Computed values

ZrHf2TiS8 in C222 by TPSS (remark: doubtful: the gap is so narrow that the bands may be inverted) → average electron effective mass 0.23 m_e
Sn5Ge in F222, -3% biaxial strain in the (001) plane by PBEsol → lattice constant a 3.021 Å, b 7.818 Å, lattice parameter c 24.96 Å, mass density 7.506 g/cm3, mean nearest-neighbor separation 2.912 Å, d_min(Ge–first shell) 2.817 Å
Sn2PtS5Se in P3m1, +0.5% uniaxial strain along [0001] by LDA → average electron effective mass 0.35 m_e
NbW in Pm-3m by PBEsol → elastic tensor component C44 73.31 GPa, Poisson's ratio (Hill) 0.343, polycrystalline longitudinal elastic wave velocity v_l 5.121 km s⁻¹, aggregate shear-wave velocity V_S 2.503 km s⁻¹, θ_D^el 329.1 K
NaH2As3O9 in P-1, +0.5% biaxial strain in the (001) plane by r2SCAN+rVV10 → average electron effective mass 0.51 m_e
InTaO4 in Cmc21 by PBE (remark: doubtful) → hole effective mass (harmonic mean over directions) 1.676 m_e
ZrS2 (zirconium(IV) sulfide), two-dimensional (2D) nanosheet, -1.5% uniaxial strain along a shortest lattice vector by HSE06 → CBM depth below vacuum 5.17 eV
ordered MgS0.5Te0.5 in P3m1 by PBEsol → G_H 13.69 GPa, Young's modulus (Voigt–Reuss–Hill average) 37.19 GPa, elastic tensor component C11 64.91 GPa, elastic tensor component C12 36.23 GPa, elastic tensor component C13 31.85 GPa